First-principles data

PBEsol+D3(BJ) run on RbHgBiBr6 (P312) finished: me* = 0.77 m0
r2SCAN-L run on CdZn4S2Se3 (R3m) finished: me* = 0.14 m0
WC run on FrCsBaSrF6 (F-43m) finished: me* = 0.44 m0
r2SCAN+D3(BJ) run on magnesium hafnate (C2/m) finished: me* = 0.43 m0
GGA-PBEsol run on ScInAlN3 (P3m1) finished: me* = 0.52 m0
GGA-PBEsol run on MgCdZn2O4 (P-42m) finished: me* = 0.16 m0
WC run on HgZn3Te2S2 (Cm) finished: me* = 0.09 m0
GGA-PBEsol run on BaHfSb2O8 (P-3m1) finished: me* = 0.42 m0
r²SCAN run on TiSi2C3 (P3m1) (remark: doubtful) finished: me* = 0.79 m0
GGA-PBEsol run on AgIn4AlSe8 (P-42m) finished: me* = 0.10 m0
TM run on MgCd5S2Te4 (P3m1) finished: me* = 0.11 m0
v2-sregTM run on ScGaIn2S6 (Pm) finished: me* = 0.43 m0
HSE run on Ba3Ca2SnS6 (C2) finished: me* = 0.48 m0
rVV10 run on Au2SiTe3 (Cmc21) finished: me* = 0.29 m0
rSCAN run on Mg3MnSe2Te2 (R3m) (remark: not the ground state; doubtful) finished: me* = 5.86 m0
HSEsol+SOC run on Ga4NAs2Sb (I-4) (remark: doubtful: the gap is so narrow that the bands may be inverted) finished: me* = 0.05 m0